DFT results

PBEsol run on IrW3 (space group No. 223) finished: calculated band gap Eg = 0.00 eV; vs measured: IrW3 (phase not stated): band gap = 0 eV (a metal, no gap)
HSE06 run on HgHfF6 (space group R-3) finished: calculated band gap Eg = 5.81 eV
HLE16 run on B3 magnesium selenide, under 1.5 GPa finished: calculated band gap Eg = 4.13 eV; vs measured: MgSe (zinc blende, F-43m) at ambient pressure: band gap = 4.05 eV (300 K)
PBE0+SOC run on As4In2MgSn (space group No. 121) finished: calculated band gap Eg = 1.34 eV